formula, symmetry, case, method, remark, result
Cu2 Pt2 Ru1 Ta1, "Imm2, No. 44", -, HSE, doubtful: it includes the strain energy of another functional's geometry, E_form -0.1 eV/atom
Ag2 Ca1 Zn2, "I4/mmm, No. 139", "(100) slab, 8.3 Å thin film", HSE, doubtful, N(E) within ~0.2 eV of E_F 0.404 states/eV per atom
Cu1 Ge2 Ir1 La1, "I-4m2, No. 119", -, LDA, -, N(E) within ~0.2 eV of E_F 0.688 states/eV per atom
C2 Hf1 Nb2, "C2/m, No. 12", "substitutional W impurity at the Nb site (WNb), sublattice concentration 1/14", GGA-PBEsol, -, N(E) within ~0.4 eV of E_F 0.316 states/eV per atom
RbBe4As3, P4/mmm, "neutral As vacancy (8-fold site), 64-atom cell, from the pure elements", SevenNet-l3i5 (machine-learned potential), -, E_form 1.6 eV
ordered PtS0.5SeTe0.5, "Cm, No. 8", "substitutional N impurity at the S site (NS) (site 1 of 2), sublattice concentration 1/6", r2SCAN+D3(BJ), -, substitution energy 3.8 eV
ordered Sc0.2Al0.8N, "I-4m2, No. 119", "neutral Al interstitial (Al_i), periodic cell with 50 atoms", r²SCAN, -, total magnetization of the cell 1 μB; largest atomic spin magnetic moment 0.219 μB
Ag3 Mg2 Sc2, "R-3m, No. 166", -, r2SCAN+SOC, -, computed electronic band gap 0.0 eV
Au1 Cu2 S4 Si1, "I-42m, No. 121", "(100) slab, 5.4 Å thin film", HSE, -, work function 6.5 eV
In4 Pd3 Pt1, "R3, No. 146", "neutral Pd interstitial (Pd_i), periodic cell with 32 atoms", r²SCAN, -, maximum host-atom displacement 0.403 Å
C2 Hf1 S2 Sc3, "P3m1, No. 156", -, HSE, doubtful: it includes the strain energy of another functional's geometry, E_form -1.5 eV/atom
WC-type NbN, P-6m2, "Re substituting for Nb, 1 in 18", r²SCAN, -, lattice constant a 2.947 Å; cell length c 2.870 Å; average distance from the impurity site to the 6 nearest atoms 2.193 Å; atomic volume change ΔΩ/Ω_0 -0.624 %
Fe4 Mn1 O8 Zn1, "F-43m, No. 216", "neutral O vacancy (VO) (next to 3 Fe and 1 Zn), vs. pure elements, 28 atoms/cell", GGA-PBEsol, -, E_form 3.3 eV
3R beta-CuCNS, -, "substitutional Sb impurity at the C site (SbC), sublattice concentration 1/8", r2SCAN+rVV10, -, total magnetization of the cell 1 μB; largest atomic spin magnetic moment 0.514 μB
S2 Se2 Ta1 W1, "Pm, No. 6", "substitutional Cl impurity at the Se site (ClSe) (site 1 of 4), sublattice concentration 1/8", rev-vdW-DF2, -, N(E) within ~0.4 eV of E_F 0.372 states/eV per atom
K1 P1 Se5 Ti1, "P-1, No. 2", "neutral P on the Se site (PSe) (site 4 of 4), vs. pure elements, 32 atoms/cell", GGA-PBEsol, -, E_form 1.7 eV